Calculated properties

Compound & Symmetry & Functional & Atomic volume [Å3/atom] \\
\hline
Zn2AuTa & Fm-3m & SCAN+rVV10 & 15 \\
TiHfOS & R3m & DFT-PBEsol & 13 \\